| Crystal | Space group | Functional | Shortest Ir nearest-neighbour distance [Å] | Distance from iridium to the furthest atom in its first coordination sphere [Å] |
|---|---|---|---|---|
| PtIrSi2 | No. 11 | PBEsol | 2.395 | 2.991 |
| Na2IrO3 | C2/m | PBEsol | 2.028 | 2.042 |